Relaxed structures from a DFT study of these cases:
- N on O's site with added H near the interface of amorphous Al2O3 on ZnO(11-20)
- N on O's site near the interface of amorphous Al2O3 on ZnO(11-20)

They can include metastable forms and reference structures, such as a clean host or a free molecule. Learned potentials proposed many of the starting structures, and made any amorphous part.

A periodic cell (Al50HNO138Zn64, charge +3, net moment 1 μB), relaxed in r2SCAN:
254
Lattice="11.2082 0 0 0 10.4233 0 0 0 24.4161" pbc="T T T"
Zn 7.516 2.711 0.233
O 3.895 7.173 0.503
O 9.639 1.786 0.559
Zn 3.789 5.171 0.592
O 7.529 10.069 0.604
Zn 9.517 10.248 0.592
Zn 1.82 2.632 0.75
O 7.521 4.611 0.686
O 3.749 2.115 0.823
O 1.821 4.634 0.76
O 9.414 7.311 0.847
Zn 1.961 7.941 0.79
Zn 7.581 7.961 0.839
O 1.969 9.842 0.785
Zn 3.712 0.107 0.919
Zn 9.258 5.282 0.963
O 6.68 2.09 2.199
Zn 10.304 2.542 2.244
Zn 6.597 5.203 2.233
Zn 4.779 7.806 2.238
Zn 6.685 0.141 2.305
O 4.687 4.658 2.266
O 4.84 9.797 2.314
O 10.346 9.794 2.342
Zn 0.993 10.422 2.322
O 0.999 1.986 2.361
Zn 4.841 2.693 2.382
O 10.371 4.536 2.377
O 1.079 7.19 2.432
O 6.631 7.199 2.36
Zn 10.439 7.837 2.428
Zn 1.002 5.237 2.477
Zn 7.574 2.626 3.845
O 3.864 1.967 3.942
O 9.436 1.969 3.929
O 7.546 4.596 3.912
Zn 3.837 5.225 3.935
O 3.865 7.201 3.898
O 7.577 9.784 3.898
Zn 3.858 10.406 3.908
Zn 9.435 10.416 3.948
Zn 1.985 2.571 3.954
O 1.991 4.548 4.011
Zn 9.419 5.172 3.989
O 9.444 7.153 3.997
Zn 2.006 7.841 4.012
Zn 7.58 7.799 3.953
O 1.982 9.811 3.967
O 6.675 1.945 5.526
Zn 4.808 2.584 5.541
Zn 10.39 2.567 5.527
Zn 6.651 5.189 5.523
Zn 4.797 7.781 5.521
O 4.805 9.758 5.516
Zn 1.011 10.4 5.544
Zn 6.667 10.391 5.507
O 1.052 1.949 5.597
O 10.391 4.541 5.596
O 4.784 4.561 5.558
Zn 1.046 5.171 5.606
O 1.054 7.149 5.614
O 6.662 7.165 5.6
Zn 10.397 7.777 5.577
O 10.362 9.758 5.591
Zn 3.791 10.396 7.034
Zn 7.636 2.543 7.11
O 7.617 4.515 7.136
O 3.873 1.943 7.183
O 9.498 1.918 7.205
Zn 1.996 2.564 7.19
O 1.991 4.533 7.232
Zn 9.485 5.148 7.213
Zn 3.852 5.151 7.167
O 3.87 7.126 7.166
O 9.478 7.131 7.224
Zn 2.006 7.755 7.199
Zn 7.62 7.754 7.182
O 1.949 9.734 7.167
O 7.604 9.737 7.172
Zn 9.47 10.372 7.214
O 4.715 9.72 8.635
Zn 6.558 10.388 8.634
Zn 6.65 5.066 8.703
Zn 4.815 7.747 8.744
O 6.72 1.909 8.803
Zn 4.835 2.548 8.766
Zn 10.457 2.532 8.78
O 4.785 4.516 8.83
O 10.433 4.498 8.842
O 6.679 7.078 8.833
Zn 10.449 7.731 8.786
Zn 1.093 10.362 8.776
O 1.121 1.911 8.88
Zn 1.095 5.134 8.856
O 1.109 7.123 8.874
O 10.397 9.724 8.892
Zn 3.835 10.407 10.199
Zn 7.685 2.504 10.388
O 7.629 4.531 10.351
O 3.973 7.122 10.443
O 9.55 7.063 10.414
Zn 2.096 7.739 10.423
O 2.039 9.715 10.405
O 9.566 1.843 10.473
O 3.994 1.903 10.454
Zn 2.104 2.544 10.461
O 2.036 4.526 10.493
Zn 9.565 5.016 10.507
Zn 3.903 5.114 10.466
Zn 7.644 7.144 10.463
N 6.769 9.525 10.482
Zn 10.001 10.397 10.628
H 7.562 9.378 11.14
O 5.653 9.541 11.252
Zn 10.51 7.594 12.046
O 1.325 1.798 12.149
O 6.778 1.858 12.112
Zn 10.658 2.41 12.055
Zn 4.84 2.499 12.139
O 10.559 4.364 12.086
Zn 6.75 4.99 12.093
Zn 4.917 7.497 12.079
O 4.85 4.522 12.185
Zn 1.176 5.127 12.198
O 1.264 7.178 12.205
Zn 1.316 10.255 12.181
O 6.78 7.011 12.267
O 10.599 9.579 12.259
Zn 6.519 0.031 12.811
O 8.072 4.154 13.135
O 8.062 9.3 13.102
O 2.893 9.383 13.137
O 9.286 6.522 13.16
O 9.335 1.536 13.417
O 2.434 4.241 13.436
O 3.686 1.638 13.468
Al 7.82 2.492 13.47
O 3.772 6.788 13.476
Al 7.946 7.573 13.619
Al 2.309 7.769 13.557
Al 2.148 2.491 13.747
Al 9.717 4.845 13.675
Al 3.976 5.041 13.761
Al 9.578 9.946 13.963
Al 3.773 0.055 14.219
O 0.535 2.921 14.334
O 0.196 5.588 14.378
O 5.499 10.133 14.42
O 11.146 0.268 14.621
O 6.776 2.039 14.802
Al 10.4 1.954 14.865
O 9.758 8.331 14.886
O 4.901 4.247 14.991
O 1.295 8.161 15.003
O 9.517 3.705 15.107
Al 11.032 7.124 15.154
Al 1.294 4.391 15.297
O 7.421 7.245 15.264
O 8.559 0.081 15.506
Al 6.808 0.366 15.482
O 2.627 0.226 15.606
O 2.765 5.521 15.748
Al 1.01 9.839 15.721
O 2.49 2.908 15.754
Al 6.113 3.243 15.947
O 4.917 7.766 16.318
O 6.934 4.817 16.38
Al 3.677 4.091 16.495
Al 6.228 6.474 16.47
Al 8.763 7.614 16.48
O 10.217 1.831 16.632
O 10.276 6.635 16.666
Al 10.056 3.587 16.794
Al 3.204 1.483 16.903
O 4.683 2.568 16.878
O 0.421 4.391 16.899
Al 3.472 6.766 17.001
O 6.324 0.007 17.092
Al 9.508 0.194 17.104
O 0.008 9.785 17.203
O 7.259 2.591 17.317
O 4.704 5.474 17.455
O 1.775 6.866 17.734
O 8.905 8.918 17.703
Al 5.041 9.084 17.698
O 3.904 0.008 17.846
O 7.383 6.976 17.761
Al 7.51 4.244 17.926
Al 0.228 5.956 17.994
O 9.254 4.399 18.164
Al 7.011 1.172 18.304
O 2.109 1.532 18.375
O 2.965 3.993 18.371
O 3.951 7.846 18.509
O 8.696 0.767 18.634
Al 11.102 9.031 18.846
Al 7.685 8.309 18.891
Al 1.412 3.063 19.011
Al 4.551 4.547 19.004
O 10.707 7.296 19.136
Al 2.818 0.127 19.222
O 6.299 4.159 19.224
Al 2.396 7.679 19.194
O 6.182 9.218 19.19
O 1.635 9.241 19.317
O 10.934 2.431 19.4
O 0.565 4.774 19.422
Al 10.04 3.969 19.782
O 6.291 1.503 19.969
Al 9.714 1.29 20.09
O 10.397 9.966 20.169
O 8.662 2.824 20.269
O 2.128 6.693 20.533
O 8.161 7.778 20.484
Al 5.709 10.305 20.527
Al 6.994 3.143 20.58
O 4.078 4.814 20.676
Al 9.79 7 20.664
O 3.908 10.326 20.667
O 1.923 3.085 20.77
Al 2.188 4.896 20.755
O 9.539 5.255 20.917
O 6.824 4.438 21.786
O 11.01 7.709 21.78
O 10.105 1.185 21.944
O 6.653 9.676 21.868
Al 10.864 9.94 21.949
O 1.366 0.216 21.978
Al 5.209 5.125 22.041
Al 1.663 2.023 22.139
O 5.408 6.883 22.105
Al 7.073 7.809 22.119
Al 1.55 7.162 22.194
O 1.752 5.318 22.41
Al 3.106 10.148 22.355
Al 8.648 4.976 22.517
O 2.888 8.315 22.555
O 3.289 1.603 22.703
O 8.469 6.824 22.752
O 8.741 3.305 23.039
Al 10.092 2.29 23.333
O 0.653 2.796 23.42
O 4.55 4.204 23.43
Al 4.545 7.945 23.408
O 10.139 9.27 23.452
O 6.106 1.601 23.62
O 10.243 5.335 23.62
Al 10.174 7.418 23.576
O 4.498 9.835 23.569
Al 6.339 10.182 23.625
Al 4.535 2.428 23.655
Al 0.778 5.129 23.821
O 6.355 8.246 23.812
O 0.811 7.027 23.945

A periodic cell (Al50HNO138Zn64, charge +2), relaxed in r2SCAN:
254
Lattice="11.2082 0 0 0 10.4233 0 0 0 24.4161" pbc="T T T"
Zn 7.53 2.707 0.253
O 3.927 7.17 0.515
O 9.641 1.751 0.595
Zn 3.81 5.171 0.628
O 7.554 10.064 0.614
Zn 9.538 10.217 0.603
O 7.545 4.612 0.707
Zn 1.845 2.629 0.797
O 1.852 4.633 0.772
Zn 1.985 7.925 0.785
Zn 7.621 7.946 0.839
O 1.984 9.825 0.797
Zn 3.727 0.089 0.929
O 3.763 2.093 0.855
O 9.454 7.293 0.858
Zn 9.295 5.263 0.954
O 6.693 2.085 2.205
Zn 6.617 5.2 2.248
Zn 4.805 7.803 2.248
Zn 6.702 0.134 2.307
Zn 10.314 2.528 2.26
O 4.71 4.651 2.296
O 4.858 9.791 2.325
Zn 1.007 10.408 2.33
O 1.005 1.969 2.388
Zn 4.858 2.688 2.401
O 10.388 4.521 2.387
O 1.101 7.18 2.432
O 6.657 7.195 2.358
Zn 10.462 7.82 2.443
O 10.363 9.775 2.357
Zn 1.014 5.23 2.477
O 3.869 1.957 3.948
O 9.436 1.956 3.935
Zn 7.579 2.619 3.856
O 7.557 4.587 3.926
O 3.877 7.196 3.896
O 7.584 9.775 3.9
Zn 3.866 10.399 3.912
Zn 1.995 2.566 3.967
O 2 4.543 4.015
Zn 3.846 5.222 3.951
Zn 9.427 5.162 3.993
O 9.456 7.14 4.003
Zn 2.019 7.832 4.018
Zn 7.593 7.791 3.96
O 1.993 9.8 3.973
Zn 9.439 10.406 3.952
O 6.674 1.932 5.521
Zn 4.813 2.573 5.548
Zn 10.383 2.559 5.533
Zn 6.657 5.178 5.54
Zn 4.805 7.775 5.524
O 4.808 9.749 5.515
Zn 1.006 10.389 5.542
Zn 6.671 10.378 5.514
O 1.042 1.937 5.586
O 4.79 4.547 5.559
O 10.395 4.531 5.602
Zn 1.046 5.168 5.605
O 1.056 7.142 5.611
O 6.667 7.154 5.593
Zn 10.398 7.769 5.589
O 10.361 9.748 5.593
Zn 3.784 10.385 7.034
Zn 7.617 2.532 7.12
O 7.615 4.501 7.142
O 3.862 7.108 7.146
O 3.857 1.933 7.173
O 9.484 1.906 7.196
Zn 1.99 2.561 7.167
O 1.989 4.528 7.228
Zn 3.86 5.136 7.171
Zn 9.473 5.136 7.215
O 9.478 7.118 7.225
Zn 2.007 7.746 7.202
Zn 7.608 7.732 7.197
O 1.941 9.721 7.156
O 7.602 9.718 7.163
Zn 9.458 10.359 7.214
O 4.68 9.686 8.615
Zn 6.532 10.332 8.647
Zn 6.679 5.085 8.742
Zn 4.835 7.721 8.72
O 1.091 1.901 8.832
O 6.693 1.873 8.774
Zn 4.835 2.532 8.753
Zn 10.43 2.537 8.769
O 4.801 4.496 8.808
Zn 1.082 5.136 8.845
O 6.688 7.049 8.832
Zn 10.432 7.711 8.801
Zn 1.116 10.349 8.778
O 10.422 4.501 8.853
O 1.096 7.122 8.874
O 10.414 9.705 8.871
Zn 2.119 2.561 10.348
O 7.651 4.427 10.325
Zn 3.928 10.358 10.261
O 9.522 1.789 10.432
O 3.984 1.889 10.443
Zn 7.639 2.451 10.367
Zn 3.913 5.107 10.433
O 3.957 7.096 10.399
O 9.509 7.098 10.444
Zn 2.106 7.74 10.409
N 6.869 9.483 10.435
O 2.075 9.717 10.399
O 2.031 4.534 10.469
Zn 9.505 5.08 10.49
Zn 7.628 7.631 10.457
Zn 9.992 10.353 10.599
H 7.492 10.12 10.936
O 5.61 9.517 11.278
O 1.238 1.806 12.003
Zn 10.564 2.436 11.966
Zn 6.82 5.028 12.011
Zn 4.963 7.616 11.975
O 6.786 1.807 12.135
Zn 4.874 2.483 12.108
O 10.555 4.386 12.071
O 4.92 4.499 12.096
Zn 10.502 7.605 12.066
Zn 1.173 5.174 12.188
O 1.277 7.22 12.229
O 10.607 9.599 12.248
Zn 1.323 10.241 12.15
O 6.781 6.994 12.293
Zn 6.482 10.356 12.81
O 8.084 4.147 13.126
O 9.299 6.542 13.231
O 8.085 9.296 13.174
O 2.901 9.437 13.155
O 2.508 4.236 13.298
O 9.366 1.542 13.429
O 3.627 1.677 13.435
Al 2.087 2.531 13.43
O 3.843 6.804 13.391
Al 7.827 2.481 13.465
Al 2.392 7.79 13.549
Al 4.046 5.041 13.624
Al 7.91 7.566 13.581
Al 9.728 4.852 13.67
Al 9.626 9.981 13.934
Al 3.739 0.129 14.258
O 0.663 2.897 14.365
O 0.267 5.554 14.358
O 5.466 10.187 14.463
O 11.19 0.303 14.617
O 6.847 2.042 14.85
O 9.997 8.395 14.84
Al 10.465 1.989 14.861
O 4.93 4.196 14.876
O 1.431 8.174 15.041
O 9.571 3.702 15.079
Al 11.2 7.098 15.14
O 7.554 7.391 15.329
Al 1.311 4.344 15.393
Al 6.823 0.358 15.493
O 8.572 10.419 15.529
O 2.622 0.297 15.666
O 2.789 5.56 15.673
Al 1.023 9.859 15.736
O 2.472 3.033 16.047
Al 6.2 3.273 15.975
Al 3.808 4.156 16.312
O 6.891 4.915 16.265
O 4.99 7.765 16.337
Al 9.019 7.844 16.282
Al 6.345 6.593 16.431
O 10.178 1.834 16.613
O 10.343 6.707 16.627
Al 9.953 3.588 16.823
O 4.723 2.662 16.926
O 0.325 4.412 16.893
Al 3.199 1.586 16.978
Al 3.464 6.75 16.995
O 6.33 0.126 17.125
Al 9.481 0.215 17.126
O 11.16 9.769 17.216
O 7.329 2.797 17.36
O 4.56 5.382 17.492
O 1.75 6.831 17.722
O 8.755 8.848 17.685
Al 5.031 9.13 17.711
O 3.916 0.067 17.878
Al 7.439 4.645 17.949
Al 0.183 5.935 18.007
O 7.228 6.65 18.002
O 9.204 4.492 18.171
Al 7.046 1.332 18.28
O 3.905 7.878 18.442
O 2.144 1.598 18.486
O 8.688 0.775 18.637
O 2.807 4.161 18.91
Al 7.628 8.145 18.896
Al 11.13 9.047 18.885
Al 1.331 3.079 19.145
Al 4.519 4.548 19.095
O 10.695 7.327 19.131
Al 2.375 7.65 19.172
O 6.167 9.138 19.175
Al 2.836 0.149 19.261
O 6.278 4.213 19.252
O 1.655 9.244 19.322
O 10.868 2.417 19.368
O 0.405 4.774 19.419
Al 9.98 3.983 19.77
O 6.292 1.521 19.946
Al 9.699 1.292 20.118
O 10.4 9.975 20.19
O 8.65 2.811 20.313
O 2.183 6.647 20.511
O 8.177 7.767 20.511
Al 5.751 10.295 20.49
Al 6.984 3.18 20.56
Al 2.34 4.818 20.725
Al 9.812 6.988 20.669
O 3.944 10.319 20.682
O 4.203 4.759 20.831
O 1.765 3.061 20.909
O 9.491 5.26 20.929
O 6.889 4.425 21.834
O 11.049 7.688 21.774
O 6.671 9.678 21.861
O 1.39 0.171 22.021
O 10.143 1.18 21.978
Al 10.885 9.923 21.969
O 5.464 6.871 22.149
Al 7.112 7.809 22.137
Al 1.645 1.974 22.232
Al 5.297 5.111 22.152
Al 1.607 7.118 22.168
O 1.833 5.295 22.402
Al 3.143 10.126 22.363
Al 8.664 4.964 22.533
O 2.936 8.29 22.544
O 3.302 1.587 22.736
O 8.494 6.819 22.792
O 8.785 3.308 23.102
Al 10.112 2.271 23.382
Al 4.579 7.937 23.418
O 0.666 2.756 23.522
O 4.63 4.185 23.53
O 10.161 9.242 23.461
O 6.125 1.588 23.643
O 10.293 5.334 23.616
Al 10.216 7.388 23.579
O 4.521 9.822 23.585
Al 6.364 10.178 23.628
Al 4.553 2.409 23.689
Al 0.835 5.113 23.801
O 6.389 8.26 23.824
O 0.861 7.011 23.93

A periodic cell (Al50HNO138Zn64, charge +4), relaxed in r2SCAN:
254
Lattice="11.2082 0 0 0 10.4233 0 0 0 24.4161" pbc="T T T"
Zn 7.51 2.695 0.245
O 3.888 7.175 0.497
O 9.641 1.793 0.561
Zn 3.786 5.174 0.579
O 7.531 10.074 0.601
Zn 9.521 10.254 0.585
O 7.53 4.597 0.711
O 3.753 2.115 0.824
Zn 1.83 2.636 0.755
O 1.822 4.632 0.759
O 9.421 7.308 0.85
Zn 1.953 7.925 0.772
Zn 7.595 7.968 0.81
O 1.976 9.823 0.83
Zn 3.713 0.113 0.905
Zn 9.269 5.291 0.956
O 6.689 2.099 2.187
Zn 10.308 2.551 2.247
Zn 6.595 5.209 2.245
Zn 4.775 7.814 2.215
Zn 0.984 0.005 2.341
Zn 6.683 0.147 2.297
O 4.695 4.664 2.258
O 6.63 7.197 2.323
O 4.839 9.804 2.307
O 10.337 9.805 2.348
O 0.999 1.988 2.36
Zn 4.842 2.698 2.377
O 10.366 4.545 2.381
O 1.073 7.198 2.428
Zn 10.44 7.848 2.428
Zn 0.999 5.245 2.465
Zn 7.578 2.641 3.844
O 3.866 1.976 3.931
O 9.435 1.983 3.928
O 7.544 4.61 3.907
Zn 3.833 5.237 3.925
O 3.858 7.212 3.867
Zn 7.578 7.818 3.905
O 7.564 9.802 3.897
Zn 3.855 10.417 3.903
Zn 9.425 0.01 3.956
Zn 1.986 2.583 3.955
O 1.988 4.56 4
Zn 9.419 5.189 3.996
O 9.436 7.173 3.994
Zn 2.003 7.852 4.005
O 1.978 9.822 3.975
O 6.674 1.968 5.51
Zn 4.803 2.601 5.537
Zn 10.388 2.588 5.535
O 4.777 4.577 5.54
Zn 6.644 5.195 5.529
O 6.641 7.176 5.526
Zn 4.776 7.797 5.501
O 4.797 9.772 5.507
Zn 6.655 10.419 5.52
O 1.048 1.966 5.589
O 10.385 4.563 5.596
Zn 1.045 5.182 5.605
O 1.042 7.162 5.593
Zn 10.398 7.8 5.576
O 10.345 9.78 5.596
Zn 0.998 10.418 5.554
Zn 7.663 7.817 7.026
Zn 3.776 10.422 7.026
Zn 7.635 2.555 7.11
O 7.617 4.534 7.123
O 3.82 7.129 7.113
O 3.864 1.965 7.167
O 9.506 1.953 7.212
Zn 1.985 2.58 7.196
O 1.977 4.55 7.229
Zn 3.846 5.15 7.167
Zn 9.485 5.164 7.229
O 9.481 7.155 7.225
Zn 1.959 7.77 7.2
O 1.936 9.75 7.164
O 7.593 9.775 7.181
Zn 9.469 10.409 7.238
O 6.576 7.07 8.591
O 4.689 9.741 8.615
Zn 6.689 5.036 8.743
Zn 4.675 7.781 8.709
Zn 6.563 10.381 8.714
O 6.721 1.907 8.778
Zn 4.842 2.555 8.755
Zn 10.456 2.58 8.805
O 4.805 4.528 8.803
Zn 10.427 7.752 8.817
Zn 1.096 10.378 8.792
O 1.118 1.931 8.878
O 10.416 4.554 8.873
Zn 1.093 5.146 8.872
O 1.094 7.139 8.887
O 10.399 9.741 8.891
H 6.997 7.468 9.365
Zn 3.857 10.414 10.227
O 7.639 4.482 10.338
O 4.018 1.91 10.443
Zn 7.7 2.487 10.376
O 4.007 7.113 10.441
Zn 2.125 7.735 10.429
N 6.73 9.371 10.427
O 2.058 9.711 10.397
O 9.583 1.837 10.468
Zn 2.129 2.548 10.455
O 2.077 4.529 10.471
Zn 3.951 5.104 10.468
Zn 9.5 5.118 10.531
O 9.519 7.168 10.479
Zn 9.993 10.393 10.641
Zn 7.99 8.066 11.187
O 5.596 9.424 11.203
Zn 10.682 2.423 12.031
O 1.35 1.799 12.138
O 6.81 1.807 12.085
Zn 4.889 2.492 12.131
O 10.59 4.378 12.053
Zn 6.845 5.081 12.062
Zn 4.974 7.519 12.098
Zn 10.616 7.554 12.098
O 4.928 4.513 12.157
Zn 1.219 5.096 12.187
O 1.324 7.151 12.21
Zn 1.353 10.257 12.181
O 10.646 9.564 12.255
O 6.816 7.022 12.46
Zn 6.611 10.37 12.663
O 8.149 9.213 13.037
O 8.117 4.121 13.098
O 2.922 9.367 13.13
O 9.327 6.482 13.163
O 9.365 1.51 13.406
Al 7.838 2.466 13.44
O 2.487 4.233 13.417
O 3.718 1.632 13.451
O 3.812 6.769 13.47
Al 2.356 7.749 13.569
Al 2.183 2.491 13.738
Al 9.758 4.805 13.664
Al 4.045 5.021 13.708
Al 8.056 7.538 13.789
Al 9.638 9.934 13.941
Al 3.828 0.043 14.185
O 0.564 2.919 14.321
O 5.572 10.112 14.308
O 0.225 5.572 14.391
O 11.185 0.254 14.62
O 6.801 2.036 14.787
O 9.755 8.284 14.846
Al 10.429 1.946 14.852
O 4.918 4.245 14.987
O 1.316 8.15 15.002
O 9.545 3.689 15.106
Al 11.056 7.108 15.162
Al 1.316 4.381 15.314
Al 6.828 0.35 15.429
O 7.457 7.235 15.382
O 8.577 0.038 15.467
O 2.683 0.209 15.592
O 2.514 2.9 15.743
Al 1.055 9.832 15.721
O 2.763 5.517 15.779
Al 6.138 3.236 15.936
O 4.936 7.763 16.329
O 6.946 4.812 16.388
Al 3.702 4.094 16.477
Al 6.228 6.457 16.532
O 10.225 1.805 16.617
Al 8.779 7.55 16.584
O 10.311 6.622 16.682
Al 10.068 3.56 16.799
Al 3.23 1.484 16.89
O 4.704 2.575 16.879
O 0.439 4.36 16.921
O 6.331 0 17.043
Al 3.479 6.763 17.008
Al 9.514 0.174 17.084
O 0.017 9.76 17.188
O 7.278 2.582 17.311
O 4.722 5.479 17.464
O 8.912 8.905 17.73
Al 5.051 9.091 17.684
O 1.788 6.871 17.75
O 7.402 6.929 17.844
O 3.929 0.023 17.853
Al 7.521 4.232 17.928
Al 0.257 5.944 18.005
O 9.265 4.384 18.165
Al 7.011 1.154 18.279
O 2.112 1.53 18.351
O 2.973 3.993 18.371
O 3.965 7.859 18.513
O 8.701 0.762 18.618
Al 11.114 9.031 18.843
Al 7.687 8.309 18.924
Al 1.419 3.061 18.988
Al 4.559 4.532 19
O 10.717 7.295 19.138
Al 2.825 0.136 19.211
O 6.307 4.149 19.223
Al 2.414 7.688 19.203
O 6.197 9.241 19.176
O 1.644 9.249 19.322
O 10.938 2.429 19.39
O 0.574 4.775 19.437
Al 10.048 3.966 19.782
O 6.299 1.501 19.955
Al 9.718 1.286 20.075
O 10.405 9.966 20.172
O 8.673 2.82 20.29
O 2.14 6.695 20.536
O 8.174 7.789 20.517
Al 5.708 10.315 20.518
Al 6.995 3.135 20.567
O 4.085 4.807 20.673
Al 2.192 4.891 20.738
Al 9.803 6.996 20.654
O 3.907 10.334 20.667
O 1.928 3.076 20.756
O 9.536 5.254 20.918
O 6.829 4.434 21.782
O 11.006 7.69 21.79
O 10.105 1.193 21.948
O 6.643 9.679 21.866
O 1.361 0.224 21.996
Al 5.212 5.125 22.032
Al 10.864 9.95 21.951
Al 1.661 2.033 22.133
O 5.409 6.884 22.108
Al 7.073 7.811 22.122
Al 1.552 7.148 22.191
Al 3.103 10.153 22.343
O 1.757 5.305 22.4
Al 8.629 4.977 22.501
O 2.878 8.318 22.561
O 3.283 1.61 22.709
O 8.449 6.811 22.784
O 8.716 3.303 23.062
Al 10.092 2.297 23.333
O 0.649 2.827 23.415
O 4.561 4.207 23.432
Al 4.537 7.948 23.398
O 10.146 9.266 23.456
O 6.105 1.602 23.629
Al 4.534 2.433 23.65
O 10.236 5.313 23.618
Al 10.179 7.411 23.568
O 4.489 9.84 23.568
Al 6.332 10.185 23.617
Al 0.775 5.084 23.8
O 6.345 8.257 23.813
O 0.808 7.001 23.945
